Calculated properties

| Formula | Case | Theory | Remark | Result |
|---|---|---|---|---|
| a Si vacancy with added H near the interface of HfO2 on Si(001) | 3.1 Å into the Si from interface 1, the upper (001) face of Si against HfO2 | TASK | one site in one model; a metastable level in HSE06; the passivant doesn't stay bonded at the defect; includes a wider rearrangement of the stack; the defect moves or rebonds away from this site; its depth differs with its charge; the same calculation in HSE06 missed its lab check | (+1/0) charge transition level above the Si VBM 0.16 eV |
| oxygen vacancy close to the interface between nitrided SiO2 and Si(001) | distance to interface 1 = 1.1 Å, in a-SiO2, Si coordination number 2 | TASK | one site in one model; one charge is only metastable; the same calculation in HSE06 missed its lab check | (+2/+1) charge transition level above the Si VBM -0.71 eV; (+2/0) charge transition level above the Si VBM -1.84 eV; (+1/0) charge transition level above the Si VBM -2.97 eV |
| interstitial H near the interface of HfSiO4 on Si(001) | 0.6 Å into the Si from interface 1, the upper (001) face of Si against HfSiO4, bonded to 1 O at charge +1, bonded to 2 Hf at charge -1 | TASK | one site in one model; one charge is only metastable; its depth differs with its charge; the same calculation in HSE06 missed its lab check | (+1/0) charge transition level above the Si VBM 1.41 eV; (0/-1) charge transition level above the Si VBM -0.06 eV |
| interstitial oxygen near the interface between Al2O3 and Si(001) | 0.5 Å into the amorphous Al2O3 from interface 2, the lower (001) face of Si against Al2O3, bonded to 2 Si at charge 0, bonded to 3 Al at charge -2 | TASK | one site in one model; includes a wider rearrangement of the stack; the defect moves or rebonds away from this site; not converged with the cell's size; its depth differs with its charge; the same calculation in HSE06 missed its lab check | (0/-2) charge transition level above the Si VBM 0.23 eV |
| a Si vacancy with added 2 H near the interface of Si4O5N2 on Si(001) | 1.0 Å into the Si from interface 1 | HISS | one site in one model; one charge is only metastable; includes a wider rearrangement of the stack; the same calculation in HSE06 missed its lab check | (+2/0) charge transition level above the Si VBM -0.17 eV; (+1/0) charge transition level above the Si VBM -0.25 eV; (0/-1) charge transition level above the Si VBM 2.15 eV; (0/-2) charge transition level above the Si VBM 2.01 eV |
| O vacancy near the interface of Hf0.5Zr0.5O2/SiO2 on the (001) surface of Si | Si(001)/a-SiO2, lower interface (#4), 2.2 Å into the SiO2, bonded to 2 Si | TASK | one site in one model; one charge is only metastable; the same calculation in HSE06 missed its lab check | (+1/0) charge transition level above the Si VBM -0.68 eV |
| nitrogen vacancy near the Si3N4/Si(001) interface | 3.7 Å from interface 1 on the amorphous Si3N4 side | HISS | one site in one model; the same calculation in HSE06 missed its lab check | (+1/0) charge transition level above the Si VBM 0.79 eV; (0/-1) charge transition level above the Si VBM 0.99 eV |